DFT results

crystal & space group & case & method & surface energy [J/m2] \\
\hline
ordered Mg₀.₅Zn₀.₅O(110) surface & No. 123 & 8.5 Å film & r²SCAN+D4 & 1.1 \\